{"compound": "NiTe2 (nickel ditelluride)", "space_group": "#194", "experimental value": "NiTe2 (P-3m1): formation enthalpy -0.304 eV/atom (298 K)", "method": "LDA", "energy of formation [eV per atom]": 0.0}
{"compound": "TiO2 (titanium(IV) oxide)", "space_group": "#154", "method": "rev-vdW-DF2", "lowest optical phonon at the zone centre (negative if imaginary) [cm⁻¹]": 108.0}
{"compound": "Au4InAg", "space_group": "#146", "method": "SevenNet-l3i5 (machine-learned potential)", "volume [Å³ per atom]": 19}
{"compound": "Si2N2O (disilicon dinitride oxide)", "space_group": "#36", "method": "PBE", "longest distance from Si to its first shell of neighbours [Å]": 1.742}